At the r²SCAN level, In substituting for Ge in ThGe (Fm-3m) (1 in 16) shows a substitution energy of 1.9 eV.
According to HSE, a Ta(Al) center in chalcopyrite AgAlTe₂ (1 in every 8 substituted) has a substitution energy of 2.5 eV.
At the PET-OMAD-S (machine-learned potential) level, a Cs(K) center in H₆HfK₂ (P6̄2m) (1 in every 12 substituted) shows a substitution energy of 0.4 eV.
According to r²SCAN, a Ba(K) center in C₂HgIKN₂ (Cmcm) (1 in every 6 substituted) (remark: doubtful) has a substitution energy of -0.6 eV.
At the r²SCAN level, a Sc(Y) center in YAG (Al₅O₁₂Y₃) (Ia3̄d) (1 in every 12 substituted) shows a substitution energy of 0.7 eV.
At the HSE level, a Cd(Al) center in AlPd₃Sc₂ (P3̄m1) (1 in every 8 substituted) shows a substitution energy of 0.7 eV.
According to GGA-PBEsol, a Pb(Ag) center in AgInMg₂Se₄ (Cm) (1 in every 4 substituted) has a substitution energy of 0.6 eV.
According to SevenNet-l3i5 (machine-learned potential), a Mn(Ni) center in MgNi₂ (Fd3̄m) (1 in every 16 substituted) has a substitution energy of 0.3 eV.